Q: What does r²SCAN give for Li2CaSiS4 in I-42m?
A: The static permittivity is 11.4.

Q: What does r²SCAN+rVV10, with HSE06's ε∞ give for defect chalcopyrite manganese selenogallate?
A: The static permittivity is 9.0.

Task: estimate the r²SCAN, with HSE06's ε∞ result for triclinic Cu1 O8 W2 Zn1 in P1.
Answer: static permittivity 16.2

Q: What does HSEsol give for monoclinic Ag1 Bi3 O6 in P2/m?
A: The static permittivity is 50.4.